Calculated properties

We ran r2SCAN meta-GGA on Pd2PtZn4 (Cmmm) and found that its N(EF) including spin-orbit coupling is 0.29 per eV per atom.

When CsPt(SO₄)₂ (P1̄, No. 2) is calculated with r2SCAN meta-GGA, the average QTAIM atomic volume of Cs is 34.7 Å³, the average QTAIM atomic volume of Pt is 21.1 Å³, the average QTAIM atomic volume of S is 3.7 Å³ and the average QTAIM atomic volume of O is 16.0 Å³.